Crystal & Symmetry & System & Functional & Result \\
\hline
monoclinic Ga₂Al₄P₃As₃ & No. 6 & biaxial ε_∥ = -1%, (001) plane & r2SCAN meta-GGA & maximum distance from Al to its first-shell neighbors 2.453 Å; strain perpendicular to the (001) plane 0.469 % \\
monoclinic In₃AlGaP₂As₃ & No. 6 & -1.6% strain applied along the [001] axis & HSE06 hybrid DFT & maximum distance from Al to its first-shell neighbors 2.505 Å; mean lateral strain ε_lat 0.414 % \\
Ca2Au2Ga3Al & Cm & +2.4% uniaxial strain along [100] & r2SCAN meta-GGA & maximum distance from Al to its first-shell neighbors 2.889 Å; mean lateral strain ε_lat -0.422 % \\
TaMoAuAl5 & Pmm2 & +1% biaxial strain in the (100) plane & r2SCAN meta-GGA & maximum distance from Al to its first-shell neighbors 3.053 Å; strain perpendicular to the (100) plane -0.964 % \\
monoclinic ordered Ga₀.₈₇₅Al₀.₁₂₅N & No. 8 & at 8 GPa & r2SCAN meta-GGA & maximum distance from Al to its first-shell neighbors 1.883 Å; ΔV/V_0 -3.658 % \\
monoclinic AlBiO₃ & No. 12 & biaxial ε_∥ = -2%, (001) plane & r2SCAN meta-GGA & maximum distance from Al to its first-shell neighbors 1.938 Å; strain perpendicular to the (001) plane 2.270 % \\
monoclinic AlGa₃P₂As₂ & No. 8 & at 2 GPa & r2SCAN meta-GGA & maximum distance from Al to its first-shell neighbors 2.433 Å; ΔV/V_0 -2.313 % \\
Ti2Nb4Mo8AlAg & C2/m & -0.8% uniaxial strain along [100] & r2SCAN meta-GGA & maximum distance from Al to its first-shell neighbors 2.779 Å; mean lateral strain ε_lat 0.268 % \\